K$_{2}$PtSb$_{2}$ (space group Cmcm), (010) surface plane, 14.5 Å thick by GGA-PBEsol → surface energy 0.17 J/m2
Sn$_{2}$HgBi$_{2}$ (space group P4/mbm), (100) surface plane, 12.9 Å thick by GGA-PBEsol → surface energy 0.32 J/m2
CuAl2-type Ta$_{2}$Ni, substitutional tin impurity at the tantalum site, 1 out of 16 by HSE → density of states within about 0.4 eV of the Fermi level 0.634 states/eV per atom
Ba6PdAg5 (space group Cmmm) by r2SCAN+D3(BJ)-ATM → density of states within about 0.4 eV of the Fermi level 0.755 states/eV per atom
InPd$_{2}$SnBi (space group C2/m) by r2SCAN+SOC (remark: doubtful: it includes the strain energy of another functional's geometry) → formation energy -0.33 eV/atom
Cu$_{3}$AgSb$_{4}$S$_{8}$ (space group Pm) by HSE → calculated band gap 1.62 eV
Zr6NbBi (space group Amm2) by vdW-DF3-opt2 → density of states within about 0.4 eV of the Fermi level 1.242 states/eV per atom
CaCoSb$_{2}$ (space group P4/nmm) by PET-OMat-S (machine-learned potential) → lowest optical phonon at the zone centre (negative if imaginary) 27.20 cm⁻¹
PtPd$_{4}$Cu$_{4}$ (space group I4/mmm), (001) surface plane, 7.4 Å thick by r2SCAN+rVV10 (remark: doubtful: it includes the strain energy of another functional's geometry) → surface energy 2.07 J/m2
ZrPt$_{6}$Zn$_{5}$ (space group Cmmm), (010) surface plane, 12.0 Å thick by GGA-PBEsol → surface energy 1.86 J/m2
ordered NbAs$_{0.25}$P$_{0.75}$ (space group Pc), neutral niobium vacancy (next to 2 As and 4 P), cell size N$_{atoms}$ = 32 by r²SCAN (remark: doubtful) → calculated gap between filled and empty levels 0.000 eV
Hf$_{2}$Co$_{4}$Ga$_{3}$ (space group C2/m), (110) surface plane, 11.1 Å thick by WC (remark: doubtful) → work function 3.36 eV
Ag$_{4}$Cu$_{3}$ (space group R$\bar{3}$m), neutral silver vacancy (next to 9 Ag and 3 Cu), cell size N$_{atoms}$ = 28 by r²SCAN → mean outward shift of the defect site's first shell of neighbours -0.027 Å, largest shift of a host atom 0.059 Å
Ni$_{6}$InGaN (space group F$\bar{4}$3m) by HSE (remark: doubtful: it includes the strain energy of another functional's geometry) → formation energy -0.16 eV/atom
La$_{8}$Ga$_{2}$Si (space group P$\bar{1}$), neutral gallium self-interstitial, 33-atom supercell, referenced to the pure elements by HSE (remark: doubtful: it includes the strain energy of another functional's geometry) → formation energy -0.72 eV
Rh$_{3}$Cu$_{7}$ (space group C2/m), (110) surface plane, 14.1 Å thick by r²SCAN → calculated band gap 0.00 eV
Ru2As3P (space group Pm), Pb substituting for P, 1 in 4 by HSE (remark: doubtful: it includes the strain energy of another functional's geometry) → substitution energy 2.82 eV
TaIrAl (space group P$\bar{6}$2m), neutral tantalum antisite on the aluminum site, 27-atom supercell, referenced to the pure elements by HSE (remark: doubtful: it includes the strain energy of another functional's geometry) → formation energy 1.75 eV
B2Al3N5 (space group Imm2) by MS2 (remark: doubtful) → hole mass (harmonic mean over directions) 0.806 m_e
IrRh$_{2}$ (space group I4$_{1}$/amd), (001) surface plane, 11.4 Å thick by HSE → calculated band gap 0.00 eV
FeIrO$_{4}$ (space group I4$_{1}$md), substitutional gallium impurity at the iron site, 1 out of 4 by r2SCAN+rVV10 (remark: doubtful: the cells may be in different spin or electronic states, so their differences needn't come from the stated change) → net spin moment of the cell 1.875 μB
Fe$_{5}$SiGe$_{2}$ (space group I4/mmm) by GGA-PBEsol → energy of mixing from Fe5Si3 and Fe5Ge3 in the Im-3m structure 13.70 meV/atom
RuIrO$_{4}$ (space group Cmmm), substitutional nitrogen impurity at the oxygen site (next to 2 Ir and 1 Ru), 1 out of 16 by r²SCAN → density of states within about 0.4 eV of the Fermi level 0.447 states/eV per atom
Mn$_{3}$CoFe$_{6}$Ni$_{6}$ (space group I4mm) by GGA-PBEsol → volume 10.9 Å³/atom
Y6Al2O (space group Fm-3m) by LDA → density of states within about 0.4 eV of the Fermi level 0.877 states/eV per atom
TaPt2S5Te (space group Cm) by r2SCAN+D3(BJ) → volume 20.6 Å³/atom
ordered Na$_{0.5}$Li$_{0.5}$O (space group P6$_{3}$/mmc), (11$\bar{2}$0) surface plane, 4.9 Å thick by HISS → calculated smallest direct gap 4.332 eV
LaRu$_{2}$NiGa$_{4}$ (space group R$\bar{3}$m) by HSE12s → density of states within about 0.2 eV of the Fermi level 0.418 states/eV per atom
CaLaSi$_{2}$ (space group Cmcm), (001) surface plane, 13.1 Å thick by r²SCAN → surface energy 0.98 J/m2
CoAl$_{2}$TeO$_{8}$ (space group Cmmm), (100) surface plane, 9.2 Å thick by r²SCAN → work function 6.89 eV
Ni$_{2}$Zr$_{2}$Ge$_{3}$ (space group Cmcm), (110) surface plane, 7.6 Å thick by r²SCAN → mean distance to the nearest neighbour 2.438 Å, distance between the film's outermost nuclei 6.432 Å, shortest distance between two atoms 2.296 Å
Zr$_{4}$GaGeC$_{2}$ (space group P$\bar{6}$m2), neutral zirconium self-interstitial, cell size N$_{atoms}$ = 32 by optB88-vdW → density of states within about 0.4 eV of the Fermi level 0.404 states/eV per atom